First-principles data

With r²SCAN+rVV10, we obtain for the band of the antisymmetric Si-Cl stretch of Cl bonded to Si (one mode per cell) at the reacting site before the step O-SiHCl2* + H2O → O-SiHCl(OH)* + HCl (earlier: SiHCl3 binds at O-H and loses Cl as HCl) on SiO2 (amorphous, surface OH: 4.1 nm⁻²) (cell area 1.5 nm²) (remark: such values missed their lab check in r2SCAN+rVV10; one small patch, and a learned potential made the glass; less sure, as it couples to atoms that were held) a harmonic wavenumber of 578 cm-1 and a harmonic wavenumber with D in place of H of 545 cm-1.
Calculations on the band of the antisymmetric Mo-Cl stretch of Cl bonded to Mo (the higher in wavenumber of 2 such; one mode per cell) at the reacting site after the step Si-H* + MoCl5 → Si-MoCl4* + HCl on Si(100)-(2×1):H with one H bonded to each Si of every dimer (cell area 1.2 nm²) with r²SCAN+rVV10 (remark: the product may have lower forms) yield a harmonic wavenumber of 422 cm-1 and a harmonic wavenumber with D in place of H of 422 cm-1.
With HSE06 at r²SCAN's lattice, we obtain for B on Si's site next to Hf on Si's site in β-Si3N4 (P63/m) (charge -1, C1 but nearly Cs symmetry, local vibrational mode: the 2nd highest of 3, in a phonon gap) (remark: its lab check passed, but had no case like this) a harmonic wavenumber of 821 cm-1.
With r²SCAN+rVV10, we obtain for the band of the Si-H stretch of SiH2 bonded to two Ge (the lower in wavenumber of 2 such; one mode per cell) at the reacting site before the step Cl* + H* → HCl(g) (with both atoms from the first of two neighbouring top atoms that aren't dimerised (SiH-Cl and SiH-H); each site atom also has an outer H) on otherwise H-covered Ge(001)-2×1, with its top layer of Si (2.6 nm² cell) a harmonic wavenumber of 2156 cm-1, an anharmonic wavenumber (Morse estimate) of 2076 cm-1 and a harmonic wavenumber with D in place of H of 1547 cm-1.
Calculations on the band of the bend of OH bonded to two Hf (the highest in wavenumber of 4 such; one mode per cell) at the reacting site after the step O-H* + SiMe3(NMe2) → O-SiMe3* + HNMe2 on HfO2(-111) (monoclinic, hydroxylated, terminal OH 2.3/nm², bridging OH 2.3/nm²) (cell area 1.3 nm²) with rev-vdW-DF2 (remark: such values missed their lab check in r2SCAN+rVV10; the product may have lower forms) yield a harmonic wavenumber of 1049 cm-1.
With r²SCAN+rVV10, we obtain for a gain peak (mostly the C-H stretch of CH3 bonded to N; the 2nd highest in wavenumber of 3 such) in the infrared difference spectrum (after less before, reacting groups only, field normal to the surface, 20 cm-1 line width) of the step SiMe3(NMe2) → SiMe3* + NMe2* on bare α-Al2O3(0001) (1.4 nm² cell) (remark: such values missed their lab check in r2SCAN+rVV10; the product may have lower forms) a harmonic wavenumber of 2924 cm-1.